{"compound": "gas-phase dissociative ionization e⁻ + GeMe3Br → GeMe3 + Br⁺ + 2 e⁻", "method": "PBE0-D3(BJ)//ωB97X-D3(BJ)", "remark": "not checked against measurements", "reaction threshold energy from thermochemistry at 0 K [eV]": 15.62}